harmonic transition-state theory on optB88-vdW//rev-vdW-DF2 gives the decomposition of surface-bound RuO2 to surface-bound RuO and O on Ru(0001) with 5.9 coadsorbed I atoms per nm² (simulation cell of 1.02 nm² in the surface plane) (remark: the same calculation in rev-vdW-DF2 missed its lab check on clean surfaces' barriers; the barrier may be too high, as the path starts above the reactants' lowest state) a log10 of the rate constant of the forward reaction in s⁻¹ at 200 °C of 9.4, a log10 of the rate constant of the forward reaction in s⁻¹ at 300 °C of 10.0, a log10 of the rate constant of the forward reaction in s⁻¹ at 400 °C of 10.4 and a log10(k_rev/s⁻¹) at 300 °C, per site at unit coverages of 5.0.
harmonic transition-state theory on r2SCAN+rVV10//rev-vdW-DF2 gives the surface reaction CH2NH_ads → CH2N_ads + H_ads on single-crystal Mo(110) (remark: the same calculation in rev-vdW-DF2 missed its lab check on barriers) a log10 of the rate constant of the forward reaction in s⁻¹ at 200 °C of 2.9, a log10 of the rate constant of the forward reaction in s⁻¹ at 300 °C of 4.8, a log10 of the rate constant of the forward reaction in s⁻¹ at 400 °C of 6.1, a log10(k_rev/s⁻¹) at 300 °C, per site at unit coverages of -1.4 and a common logarithm of the reaction probability per molecule striking the surface from the gas at 300 °C of 0.0.